We ran ωB97X-D3(BJ) on the gas-phase silylation Ni(tmeda)Cl2 + SiH4 → Ni(tmeda)(SiH3)Cl + HCl (tmeda: tetramethylethylenediamine) and found that its activation entropy at 298 K and 1 bar (from separated reactants, singlet path) is -171.1 J/(mol K) and its zero-point contribution to the activation enthalpy (from separated reactants, singlet path) is 4.7 kJ/mol.

When the gas-phase abstraction pathway from In(CH3)3 + F to In(CH2)(CH3)2 + HF is calculated with ωB97X-D3(BJ), the activation entropy at 298 K and 1 bar (from separated reactants, doublet path) is -128.5 J/(mol K) and the zero-point contribution to the activation enthalpy (from separated reactants, doublet path) is -8.9 kJ/mol.

We ran ωB97X-D3(BJ) on the gas-phase protolysis BBr3 + CH3C(O)OH → BBr2OC(CH3)(O) + HBr and found that its activation entropy at 298 K and 1 bar (from separated reactants, singlet path) is -171.8 J/(mol K) and its zero-point contribution to the activation enthalpy (from separated reactants, singlet path) is -8.8 kJ/mol.

When the gas-phase silylation MoH2(EtCp)2 + SiH4 → MoH2(EtCp)(SiH3) + EtCpH (EtCpH: 1-ethylcyclopentadiene) is calculated with ωB97X-D3(BJ), the activation entropy at 298 K and 1 bar (from separated reactants, singlet path) is -146.3 J/(mol K) and the zero-point contribution to the activation enthalpy (from separated reactants, singlet path) is 1.5 kJ/mol.

We ran ωB97X-D3(BJ) on the gas-phase protolysis Ru(Me-amd)2(CO)2 + H2O2 → Ru(Me-amd)(OOH)(CO)2 + HMe-amd (HMe-amd: N,N'-dimethylacetamidine, Me-amd: N,N'-dimethylacetamidinate) and found that its activation entropy at 298 K and 1 bar (from separated reactants, singlet path) is -189.6 J/(mol K) and its zero-point contribution to the activation enthalpy (from separated reactants, singlet path) is 7.5 kJ/mol.

We ran ωB97X-D3(BJ) on the gas-phase reaction Ga(C2H5)(CH3O)2 + CH3OH → Ga(CH3O)3 + C2H6 and found that its activation entropy at 298 K and 1 bar (from separated reactants, singlet path) is -165.9 J/(mol K) and its zero-point contribution to the activation enthalpy (from separated reactants, singlet path) is -7.1 kJ/mol.

When the addition MoO2Br2(g) + HF(g) → MoO(OH)Br2F(g) is calculated with ωB97X-D3(BJ), the activation entropy at 298 K and 1 bar (from separated reactants, singlet path) is -143.6 J/(mol K) and the zero-point contribution to the activation enthalpy (from separated reactants, singlet path) is 0.4 kJ/mol.

When the gas-phase protolysis Ni(dmap)2 + CH3OH → Ni(CH3O)(dmap) + Hdmap (Hdmap: 1-dimethylamino-2-propanol, dmap: 1-dimethylamino-2-propoxide) is calculated with ωB97X-D3(BJ) (ωB97X-V for some structures) (remark: spin-contaminated), the activation entropy at 298 K and 1 bar (from separated reactants, singlet path) is -167.4 J/(mol K) and the zero-point contribution to the activation enthalpy (from separated reactants, singlet path) is -8.9 kJ/mol.